DFT results

isotropic Eliashberg theory in r2SCAN run on HfTaC2 (space group No. 166) finished: superconducting critical temperature Tc (isotropic Migdal–Eliashberg, r2SCAN) = 3.6 K
r2SCAN run on Mg2Sn (space group P-62m) finished: net magnetic moment μ = 0.00 μB/atom
r2SCAN run on BaCaCoN2 (space group No. 12) finished: net magnetic moment μ = 0.00 μB/atom
r2SCAN run on Al2IrO6 (space group Pnnm) (remark: with spin-orbit coupling) finished: energy above the convex hull of competing phases = 131 meV per atom
HSE06 run on AlGeTe (space group No. 166) finished: theoretical direct band gap = 1.31 eV, theoretical band gap including spin-orbit coupling = 1.24 eV
r2SCAN run on HoTa2N4 (space group Cmcm) finished: B0 = 274 GPa
r2SCAN run on TiWN2 (space group No. 123) finished: cell volume per atom = 9.8 Å³ per atom
r2SCAN run on monoclinic FeGe finished: modulus of rigidity = 67 GPa, elastic modulus = 168 GPa
r2SCAN+U run on SrPbTi2O6 (space group Amm2) finished: theoretical direct band gap = 2.26 eV
r2SCAN+rVV10 run on MgZr(PO4)2·4H2O (space group P-1) finished: net magnetic moment μ = 0.00 μB/atom
PBEsol+DMFT at 600 K with U = 5.3 eV and a fixed double counting, paramagnetic run on antiperovskite Ni3CdN, u: 5.3, double counting: fixed, kelvin: 600 finished: energy gap from paramagnetic DMFT = 0.0 eV, DFT+DMFT mass enhancement factor = 1.20, Sommerfeld constant per formula unit calculated within DMFT = 9.6 mJ/(mol K²), largest screened local moment along one axis from paramagnetic DMFT = 0.10 Bohr magnetons, max. local √⟨m_z²⟩ (DMFT) = 1.00 Bohr magnetons
r2SCAN+rVV10 run on BaAg2Te2 (space group No. 62) finished: formation energy per atom = -0.92 eV/atom
r2SCAN run on Ti2NbSi (2 1 0) (space group No. 86) finished: surface formation energy = 2.29 J/m2
r2SCAN run on Pr12Ni6Tl (space group No. 204) finished: cell volume per atom = 27.3 Å³ per atom
r2SCAN run on Li3Pd2H4 (space group No. 12) finished: modulus of rigidity = 32 GPa, elastic modulus = 77 GPa
HSE06 run on Li3SbO4 (space group No. 13) finished: theoretical direct band gap = 5.25 eV